Compound, System, Method, Remark, ΔE_f w.r.t. 0.875 BaTiO₃ + 0.125 BaSnO₃ (both perovskite) [meV per formula unit]
perovskite BaTiO3 with 1 Sn for Ti in 8 formula units, stress-free, DFT (LDA), not checked against measurements, -5.7